Computed values

We ran GGA-PBE on NiAs-type chromium antimonide (P63/mmc) and found that its crystallographic density D_x is 7.11 g/cm³, its energy relative to the most stable decomposition products is 55 meV atom⁻¹, its cohesive energy of the solid is 3.35 eV/atom and its DOS at the Fermi level is 0.38 per eV per atom. When it is measured, the density is 7.11 g/cm³ (hexagonal, 298 K).